Task: estimate the r²SCAN+rVV10 result for trichloro(cyclopentadienyl)hafnium adsorbed on a full inhibitor layer of acetic acid (bound by AcOH + OH* → C2H3O2* + H2O; 6.7 per nm²) on amorphous HfO2 with 6.7 OH per nm² (1.19 nm² cell) (remark: one patch of a glass that a learned potential made).
Answer: shortest distance from the molecule's Hf to an inhibitor's O 2.17 Å, height of the precursor's Hf above the undisturbed layer's top heavy atom 1.3 Å and net Bader charge of the adsorbed molecule -0.06 e